Simulation summary

BaBiO(BO3) (Pnma), (101)-oriented surface by r2SCAN => ionization potential 5.74 eV